CoPdSi in P4/nmm by MS-B86bl → formation enthalpy -0.4 eV per atom
Ge$_{2}$H$_{4}$O$_{2}$SSe in Pc by rVV10 → formation enthalpy -0.3 eV per atom
ZrTiPt$_{2}$Si$_{2}$ in R3m by RPA@r²SCAN → formation enthalpy -1.0 eV per atom
VPt4Se8Te2 in P3m1 by PET-OMat-S (machine-learned potential) (remark: doubtful: it includes the strain energy of another functional's geometry) → formation enthalpy -0.4 eV per atom
Zn$_{2}$Cd$_{2}$SSe$_{3}$ in P-42$_{1}$m by PBEsol → formation enthalpy -0.6 eV per atom
PdAlCl$_{6}$ in P-1 by PBEsol → formation enthalpy -0.9 eV per atom
La2Pt8NiPd in P63/mmc by r²SCAN+rVV10 → formation enthalpy -0.7 eV per atom
Sb$_{2}$Ga$_{2}$SSe$_{5}$ in Cm by r²SCAN+D3(BJ) → formation enthalpy -0.4 eV per atom
BeCdGe2As4 in I-42m by PBEsol → formation enthalpy -0.1 eV per atom
KLiSe in P4/nmm by PBEsol → formation enthalpy -1.2 eV per atom
SbAlO$_{3}$ in R3m by RPA@r²SCAN → formation enthalpy -2.3 eV per atom
La$_{4}$Sc$_{2}$O in I4/mmm by LDA → formation enthalpy -0.6 eV per atom